Computed values

When the gas-phase reaction SiCl(CH3)3 + Si(NH2)(OSiH3)3 → Si(CH3)3(NHSi(OSiH3)3) + HCl (second reactant: a molecular model of an amino group on oxide; surface modeled: silicon oxynitride) is calculated with PBE0-D3(BJ)//ωB97X-D3(BJ) (remark: not checked against measurements), the singlet TS enthalpy at 298 K with respect to the isolated reactants (step 2 of 2) is -0.8 kJ/mol.